HSE run on V_O near the a-La2O3/a-HfO2 interface, interface 1, depth 1.3 Å into a-HfO2, CN(Hf) = 3, CN(La) = 1 (remark: one site in one model; the glass itself may hold the carrier; the defect moves or rebonds away from this site; a lower structure may be missing; this method missed its lab check; includes rebonding) finished: total mass-weighted displacement, +2/0 = 18.8 amu^½ Å
r²SCAN ΔSCF run on amorphous Ga-Zn oxide (Ga:Zn = 1:5), O atom (of a hydroxyl; neighbours Zn at 2.01 Å (which has 4 O), Zn at 2.05 Å (4 O), Zn at 2.16 Å (4 O); H at 1.002 Å; 1.0 Å from the defect) at interstitial H (charge +1; as a hydroxyl; nearest metals Zn at 2.3 Å, Zn at 2.3 Å, Zn at 2.4 Å, Zn at 2.6 Å and Zn at 2.9 Å) (remark: a learned potential made the glass; without the cell's charged background, about 0.2 eV higher per unit of positive charge) finished: ΔBE(O 1s) relative to the O mean in the defect-free film = 1.39 eV
DD-PBE0 on HSE06 geometries run on zinc-blende GaP in F-43m, Mg on Ga's site next to a vacancy of P, charge -3, spin 1/2, about Cs symmetry, nucleus: P with 3 Ga at 2.33 to 2.34 Å and 1 Mg at 2.59 Å, 4.28 Å from the atom with the most spin, mean of 2 alike (remark: the isotropic part lacks core polarization) finished: isotropic ³¹P hyperfine coupling constant = 28.8 MHz, anisotropic part of the ³¹P hyperfine tensor, (A∥ − a_iso)/2 = 3.20 MHz
optB86b-vdW on r²SCAN geometries run on trimolybdenum silicide in Pm-3n, No. 223, K diffusing by the vacancy mechanism, occupying the Mo lattice site, associated with a missing Mo atom (remark: not checked against measurements) finished: solute–vacancy binding energy (positive = attractive) = 2.15 eV
r²SCAN+rVV10 run on a 6-atom Sn cluster on bare ZrN(100), lowest form found, unreacted with the surface (remark: this method missed its lab check; the flat form isn't level) finished: energy gain per atom on clustering of isolated adatoms (positive if clustering is favorable) = -0.27 eV, dissociation energy for loss of one atom as an isolated adatom = -0.63 eV, average energy per atom needed to remove all atoms of the cluster from the surface to vacuum as free atoms = 3.62 eV, fragmentation energy, N → 4 + 2 atoms, both fragments adsorbed = -0.42 eV, fragmentation energy, N → 3 + 3 atoms, both fragments adsorbed = -0.53 eV
rev-vdW-DF2 run on SiHCl3* → SiCl3* + H* on Ta-precovered, Si-terminated TaSi2(10-12) (17.7 Ta/nm²), simulation cell of 1.53 nm² in the surface plane (remark: this method missed its lab check on clean surfaces' barriers; an adsorbed state may be short-lived; it may split as it lands; the layer has a lower arrangement that the search missed; the surface itself rearranges; the path may rise further; only an estimate, as no saddle converged) finished: reaction barrier measured from the adsorbed reactant = 0.28 eV
harmonic transition-state theory on RPBE//rev-vdW-DF2 run on HCOOH(a) → CHOH(a) + O(a) on the Ru(10-15) surface with a preadsorbed oxygen density of 8.9 atoms/nm², simulation cell of 1.35 nm² in the surface plane (remark: the layer rearranges into a higher form than its reference, and a lower one may exist; the barrier may be too high, as the path starts above the reactants' lowest state; the search may have missed a lower arrangement of the layer) finished: common logarithm of the rate constant of the back reaction in s⁻¹ per site, at 300 °C and unit coverages = 9.1
HISS run on an O vacancy with added 2 H near the interface of amorphous SiO2 on β-Ga2O3(-201), 1.0 Å into the β-Ga2O3 from interface 1 (remark: one site in one model; the passivant doesn't stay bonded at the defect; includes a wider rearrangement of the stack; not checked against measurements) finished: binding energy (positive if bound) relative to 2 free H atoms (Fermi level at the VBM of β-Ga2O3) = 11.09 eV, binding energy (positive if bound) relative to 2 free H atoms (Fermi level at mid-gap of β-Ga2O3) = 5.74 eV
HSE06 on r²SCAN+rVV10 geometries run on Ba-Mo co-doped Pbcn HfO2 (3.12 cat.% Ba, 3.12 cat.% Mo), relaxed lattice parameters and positions (zero stress), one Hf30BaMoO64 SQS, no configurational averaging (remark: not checked against measurements) finished: total energy difference with respect to the polar Pca2_1 polymorph = -31.3 meV per formula unit
HISS run on C in place of O with additional H near the interface of amorphous SiO2 atop amorphous InGaZnO4 in model 2, in the amorphous InGaZnO4, 6.6 Å away from interface 1 (remark: one site in one model; includes a wider rearrangement of the stack; not checked against measurements) finished: dissociation energy for release of a free H atom, defect charge q = +2 in both initial and final states = 2.38 eV, dissociation energy for release of a free H atom, defect charge q = +1 in both initial and final states = 2.98 eV
r²SCAN+rVV10 run on fivefold site on the (100) surface of ScF3, reaction Sc(CH3COO)2* + F* → Sc vacancy + ScF(CH3COO)2(g) at a top Sc atom (originally bonded to 5 F), lateral cell area of 1.62 nm² (remark: not checked against measurements; a state may be metastable; includes a rearrangement of the surface; the vacancy's form may be peculiar to r2SCAN+rVV10) finished: energy change on desorption of the etch product = 5.85 eV
RPBE//r²SCAN+rVV10 run on (110) surface of NiF2, reaction Ni(OCH3)* + F* + CH3OH(g) → Ni(OCH3)2* + HF(g) at a top Ni atom (originally bonded to 5 F), lateral cell area of 1.20 nm² (remark: not checked against measurements) finished: ligand uptake energy (negative = exothermic) = 0.55 eV